Computed values

Calculations on LaCu4Pd (F-43m) with TM yield a density of states N(E) averaged over approximately EF ± 0.2 eV of 0.550 states/eV per atom.

Calculations on delafossite PdCoO2 (R-3m) (at 7.5 GPa) with HISS yield a density of states N(E) averaged over approximately EF ± 0.2 eV of 0.065 states/eV per atom.

Calculations on LuHfGe4 (Pm) with DFT (LDA) yield a density of states N(E) averaged over approximately EF ± 0.2 eV of 0.284 states/eV per atom.

Calculations on CuTaSn (P63/mmc) with hybrid DFT (HSE06) yield a density of states N(E) averaged over approximately EF ± 0.2 eV of 0.608 states/eV per atom.

Calculations on Mn2PdGe (P4/mmm) with r²SCAN+SOC yield a density of states N(E) averaged over approximately EF ± 0.2 eV of 0.493 states/eV per atom, a largest local magnetic moment (spin contribution) of 3.967 Bohr magnetons and a maximum absolute local orbital moment of 0.013 Bohr magnetons.

With AM05, we obtain for rhombohedral GaAuBi2 (R3m) (at 6 GPa) a density of states N(E) averaged over approximately EF ± 0.2 eV of 0.398 states/eV per atom and a mean magnitude of the group velocity on the Fermi surface of 7.469 10⁵ m/s.

With DFT (r2SCAN), we obtain for BaCu4As2 (Cmmm) (-1.2% biaxial strain in the (100) plane) a density of states N(E) averaged over approximately EF ± 0.2 eV of 0.383 states/eV per atom and a mean in-plane normal stress in the tension-positive convention of -1.811 GPa.

With hybrid DFT (HSE06), we obtain for orthorhombic HfZrC2 (Pmmn) a density of states N(E) averaged over approximately EF ± 0.2 eV of 0.086 states/eV per atom.

With SCAN+rVV10, we obtain for orthorhombic CaBiN (Pmmn) a density of states N(E) averaged over approximately EF ± 0.2 eV of 0.142 states/eV per atom.

With hybrid DFT (HSE06), we obtain for tetragonal TiTa2Nb3 (P4/mmm) (+3% uniaxial strain along [110], other dimensions held) a density of states N(E) averaged over approximately EF ± 0.2 eV of 1.430 states/eV per atom, an E(ε) − E(0) of 10.30 meV/atom and a uniaxial normal stress (compression negative) of 5.739 GPa.

With vdW-DF-cx, we obtain for orthorhombic W2Mo (Cmmm) a density of states N(E) averaged over approximately EF ± 0.2 eV of 0.509 states/eV per atom.

Calculations on cubic TaC (+3% uniaxial strain along [111]) with optB88-vdW yield a density of states N(E) averaged over approximately EF ± 0.2 eV of 0.323 states/eV per atom, a mean magnitude of the group velocity on the Fermi surface of 9.265 10⁵ m/s and a uniaxial normal stress (compression negative) of 13.06 GPa.

Calculations on cubic MgPtCuIn (F-43m) with optPBE-vdW yield a density of states N(E) averaged over approximately EF ± 0.2 eV of 0.302 states/eV per atom, a mean magnitude of the group velocity on the Fermi surface of 11.13 10⁵ m/s, a G_VRH of 24.56 GPa, an isotropic Young's modulus in the Voigt–Reuss–Hill (VRH) scheme of 68.36 GPa, an elastic constant C11 of 112.5 GPa and an elastic constant C12 of 101.2 GPa.

With hybrid DFT (HSE06), we obtain for GeSiC (Imm2) (-3% uniaxial strain along [100]) a density of states N(E) averaged over approximately EF ± 0.2 eV of 0.077 states/eV per atom, an E(ε) − E(0) of 11.50 meV/atom and a uniaxial normal stress (compression negative) of -7.774 GPa.

Calculations on HfTaN (P3m1) (on the lattice of HfZrN) with hybrid DFT (HSE06) yield a density of states N(E) averaged over approximately EF ± 0.2 eV of 0.216 states/eV per atom and a mean magnitude of the group velocity on the Fermi surface of 4.817 10⁵ m/s.

Calculations on V2NbFe (Fm-3m) with HISS yield a density of states N(E) averaged over approximately EF ± 0.2 eV of 0.718 states/eV per atom and a mean magnitude of the group velocity on the Fermi surface of 4.132 10⁵ m/s.

With DFT (r2SCAN), we obtain for tetragonal MoB (I41/amd) (+1.6% biaxial strain in the (100) plane, other dimensions held) a density of states N(E) averaged over approximately EF ± 0.2 eV of 0.336 states/eV per atom, an E(ε) − E(0) of 12.23 meV/atom and a mean in-plane normal stress in the tension-positive convention of 11.45 GPa.

Calculations on tetragonal YCo2Si2 (I4/mmm) with DFT (PBEsol) yield a density of states N(E) averaged over approximately EF ± 0.2 eV of 0.560 states/eV per atom, a free-carrier plasma energy averaged over all directions of 3.974 eV, an intraband plasma energy for polarisation parallel to the basal plane of 3.443 eV, a Drude ħω_p (c-axis component) of 4.866 eV, a product of resistivity and electron mean free path, averaged over directions of 13.84 10⁻¹⁶ Ω m² and a basal-plane resistivity scaling figure of merit (ρ0λ) of 16.33 10⁻¹⁶ Ω m².

With WC, we obtain for tetragonal TaZnAl (P4/nmm) a density of states N(E) averaged over approximately EF ± 0.2 eV of 0.487 states/eV per atom.

With r²SCAN+SOC, we obtain for tetragonal Hf2CuH2 (I4/mmm) (on the lattice of Hf2PdH2) a density of states N(E) averaged over approximately EF ± 0.2 eV of 0.617 states/eV per atom.

With AM05, we obtain for Sc2SbTe (R-3m) a density of states N(E) averaged over approximately EF ± 0.2 eV of 0.508 states/eV per atom and a mean magnitude of the group velocity on the Fermi surface of 4.999 10⁵ m/s.

Calculations on RhNi2Zn3 (P4/mmm) with TM yield a density of states N(E) averaged over approximately EF ± 0.2 eV of 0.348 states/eV per atom.

Calculations on tetragonal RhSn2 (I4/mcm) (on the lattice of CoSn2) with hybrid DFT (HSE06) yield a density of states N(E) averaged over approximately EF ± 0.2 eV of 0.253 states/eV per atom.

With DFT (LDA), we obtain for VSe2 (P63mc) a density of states N(E) averaged over approximately EF ± 0.2 eV of 0.787 states/eV per atom, a spin polarisation near the Fermi level of -1.37 % and a largest local magnetic moment (spin contribution) of 0.370 Bohr magnetons.

With AM05, we obtain for Nb2B3 (Imm2) a density of states N(E) averaged over approximately EF ± 0.2 eV of 0.485 states/eV per atom.

Calculations on cubic Mg2AuCu (Fm-3m) with hybrid DFT (HSE06) yield a density of states N(E) averaged over approximately EF ± 0.2 eV of 0.237 states/eV per atom and a mean magnitude of the group velocity on the Fermi surface of 14.08 10⁵ m/s.

With DFT (PBEsol), we obtain for orthorhombic La2PdIrAl4 (Amm2) a density of states N(E) averaged over approximately EF ± 0.2 eV of 0.744 states/eV per atom, a G_VRH of 29.25 GPa, an isotropic Young's modulus in the Voigt–Reuss–Hill (VRH) scheme of 78.17 GPa, a Voigt-Reuss-Hill Poisson ratio ν_VRH of 0.336, a longitudinal sound velocity vl (polycrystalline) of 4.129 km/s and a transverse acoustic velocity vT in polycrystalline form of 2.051 km/s.

Calculations on WNbCSi (Pmm2) with MS0 yield a density of states N(E) averaged over approximately EF ± 0.2 eV of 0.419 states/eV per atom and a mean magnitude of the group velocity on the Fermi surface of 4.104 10⁵ m/s.

Calculations on cubic PtAg3 (Pm-3m) (+2% biaxial strain in the (111) plane, other dimensions held) with DFT (r2SCAN) yield a density of states N(E) averaged over approximately EF ± 0.2 eV of 0.280 states/eV per atom, a mean magnitude of the group velocity on the Fermi surface of 10.04 10⁵ m/s, an E(ε) − E(0) of 11.79 meV/atom and a mean in-plane normal stress in the tension-positive convention of 5.354 GPa.

Calculations on trigonal LaPt2CuSi2 (P-3m1) with DFT (PBEsol) yield a density of states N(E) averaged over approximately EF ± 0.2 eV of 0.531 states/eV per atom, a free-carrier plasma energy averaged over all directions of 5.338 eV, an intraband plasma energy for polarisation parallel to the basal plane of 6.040 eV, a Drude ħω_p (c-axis component) of 3.538 eV, a product of resistivity and electron mean free path, averaged over directions of 11.14 10⁻¹⁶ Ω m² and a basal-plane resistivity scaling figure of merit (ρ0λ) of 9.266 10⁻¹⁶ Ω m².

Calculations on monoclinic BaPd2Sn2 (C2/m) with DFT (PBEsol) yield a density of states N(E) averaged over approximately EF ± 0.2 eV of 0.553 states/eV per atom.

With hybrid DFT (HSE06), we obtain for tetragonal MnOsSi4 (P4/mmm) a density of states N(E) averaged over approximately EF ± 0.2 eV of 0.230 states/eV per atom, a G_VRH of 145.1 GPa, an isotropic Young's modulus in the Voigt–Reuss–Hill (VRH) scheme of 352.6 GPa, an elastic constant C11 of 408.7 GPa, an elastic constant C12 of 89.80 GPa and an elastic constant C13 of 94.28 GPa.